DFT results

* Fe₄NiCdO₈ [R3m], cell parameters taken from MgNiFe₄O₈: PBEsol (remark: doubtful: the cells may be in different spin or electronic states, so their differences needn't come from the stated change) DOS within ~0.4 eV of E_F 0.616 states/eV per atom, spin polarization ratio near the Fermi energy -90.83 %, largest on-site spin moment 3.331 μ_B